| Crystal | Symmetry | Case | Functional | Result |
|---|---|---|---|---|
| trigonal CdZnTe2 | P3m1 | uniaxially strained by -0.75% along [11-20] | GGA-PBE | mean transverse strain 0.220 % |
| HgCdBr4 | - | ultrathin sheet | WC | ionization potential 7.02 eV |